Crystal, System, Theory, Remark, Result
interstitial O near the interface of HfO2/SiO2 on Si(001), "0.6 Å into the Si from interface 1, the upper (001) face of Si against SiO2, bonded to 2 Si at charge 0", DFT-HSE06, one site in one model; the defect moves or rebonds away from this site, "net spin moment (charge state 0) 0.00 μB; length of the O atom's shortest bond, to Si (charge state 0) 1.609 Å; intrinsic atomic orbital (IAO) charge of the O atom (charge state 0) -0.91 e"
carbon at an interstitial site near the interface of nitrided SiO2 with the polar basal faces of 4H-SiC, "5.9 Å into the 4H-SiC from interface 1, the Si face, (0001), of 4H-SiC against nitrided SiO2, bonded to 1 C + 2 Si at charge +2, bonded to 1 C + 3 Si at charge -2", DFT-HSE06, one site in one model, "net spin moment (charge state +2) 0.00 μB; length of the C atom's shortest bond, to C (charge state +2) 1.258 Å; intrinsic atomic orbital (IAO) charge of the C atom (charge state +2) -0.27 e"
"substitutional copper (Cu_In) near the interface in an amorphous HfO2-on-In3GaZn2O8 stack, both layers amorphous", "distance to interface 2 = 0.6 Å, in a-In3GaZn2O8, O coordination number 6", DFT-HSE06, one site in one model, "net spin moment (charge state 0) 0.00 μB; length of the Cu atom's shortest bond, to O (charge state 0) 1.806 Å; intrinsic atomic orbital (IAO) charge of the Cu atom (charge state 0) 1.40 e"
near-interface N vacancy complexed with 2 F atoms at Si2N2O/Si(001), "0.2 Å deep in Si, measured from interface 1", DFT-HSE06, one site in one model, net spin moment (charge state +1) 0.00 μB
N on O's site near the interface of amorphous Al2O3 on amorphous InGaZn4O7, "6.4 Å into the amorphous InGaZn4O7 from interface 1, at a site bonded to 1 Ga + 1 In + 2 Zn", DFT-HSE06, one site in one model, "net spin moment (charge state -1) 0.00 μB; length of the N atom's shortest bond, to Ga (charge state -1) 1.922 Å; intrinsic atomic orbital (IAO) charge of the N atom (charge state -1) -1.18 e"
defect complex V_O + 2 H near the heterointerface of an amorphous HfO2 film on amorphous SiO2, "z = 2.7 Å into amorphous HfO2, with z = 0 at interface 1", DFT-HSE06, one site in one model, "net spin moment (charge state -1) 1 μB; largest Hirshfeld spin of one atom, on Hf (charge state -1) 0.41 μB"
"N replacing O, plus added H, near the interface of an amorphous Al2O3 layer on amorphous In3GaZn2O8", "z = 6.9 Å into amorphous In3GaZn2O8, with z = 0 at interface 1", DFT-HSE06, one site in one model, net spin moment (charge state 0) 0.00 μB
an N vacancy near the interface of SiO2 on GaN(1-100), "0.5 Å into the GaN from interface 1, at a site bonded to 3 Ga + 1 Si", DFT-HSE06, one site in one model; the carrier is trapped on other atoms nearby, "net spin moment (charge state 0) 1 μB; shortest distance across the vacancy, Ga-Ga (charge state 0) 2.60 Å; largest Hirshfeld spin of one atom, on Ga (charge state 0) 0.55 μB"
one H2O molecule on free-standing graphene with a four-atom hole (one C and its three neighbours), translocation transition state, r2SCAN+rVV10, the spin state depends on the k-mesh, net spin moment 2 μB
a Si vacancy with added H near the interface of pseudomorphic Si0.75Ge0.25 on Si(001), 3.4 Å into the Si from interface 1, DFT-HSE06, one site in one model, "net spin moment (charge state -2) 1 μB; length of the H atom's shortest bond, to Si (charge state -2) 1.489 Å; intrinsic atomic orbital (IAO) charge of the H atom (charge state -2) -0.06 e; largest Hirshfeld spin of one atom, on Si (charge state -2) 0.23 μB"
Ge dangling bond (backed by two Si and one Ge) with B in place of the Ge near the interface of SiO2 on relaxed Si0.25Ge0.75(001), "1.4 Å deep in Si0.25Ge0.75, measured from interface 1", DFT-HSE06, one site in one model, "net spin moment (charge state 0) 0.00 μB; length of the B atom's shortest bond, to Si (charge state 0) 2.024 Å; intrinsic atomic orbital (IAO) charge of the B atom (charge state 0) -0.41 e"
one H atom on free-standing monolayer h-BN with a Stone–Wales defect, "the relaxed defect's two sides differ, and one is called the upper, at its deepest site", rev-vdW-DF2 on r2SCAN+rVV10 geometries, bonds of the sheet break open; new bonds form within the sheet; the atom heals the defect, net spin moment 1 μB
N vacancy with added H and F near the interface of Si3N4 on the polar faces of GaN, "1.2 Å into amorphous Si3N4 from interface 1 (Ga face, (0001), of GaN)", DFT-HSE06, one site in one model, net spin moment (charge state +1) 0.00 μB
"C replacing O, plus added H, near the interface of an amorphous SiO2 layer on amorphous InGaZnO4", "z = 2.2 Å into amorphous InGaZnO4, with z = 0 at interface 2", DFT-HSE06, one site in one model; the passivant doesn't stay bonded at the defect, "net spin moment (charge state +4) 1 μB; largest Hirshfeld spin of one atom, on O (charge state +4) 0.28 μB"
single aluminum vacancy near the interface of fully strained Al0.25Ga0.75N on (0001)-oriented GaN, "1.6 Å deep on the Al0.25Ga0.75N side of interface 1 with Ga-polar (0001) GaN, 4 N neighbours", DFT-HSE06, one site in one model, "net spin moment (charge state -3) 0.00 μB; shortest distance across the vacancy, N-N (charge state -3) 3.51 Å"
a Ga vacancy near the interface of pseudomorphic Al0.5Ga0.5N on GaN(0001), "6.2 Å into the GaN from interface 1, the Ga face, (0001), of GaN against Al0.5Ga0.5N, at a site bonded to 4 N", DFT-HSE06, one site in one model, "net spin moment (charge state -1) 2 μB; shortest distance across the vacancy, N-N (charge state -1) 3.42 Å; largest Hirshfeld spin of one atom, on N (charge state -1) 0.74 μB"